First-principles data

DFT-PBEsol predicts that a random distribution of Cl on the Ir sublattice of IrAl in Pm-3m (11.8 per 100 lattice sites, or 24% of the Ir sites) (remark: the lattice partly rebuilt itself on relaxing; a cell changed shape, which a film might not allow; not fully relaxed) has a shortest distance from Cl to the nearest Cl of 2.65 Å, a shortest distance from Cl to the nearest Ir of 2.25 Å, a shortest distance from Cl to the nearest Al of 2.17 Å, a shortest distance from Ir to the nearest Ir of 2.65 Å, a shortest distance from Ir to the nearest Al of 2.34 Å and a shortest distance from Al to the nearest Al of 2.54 Å.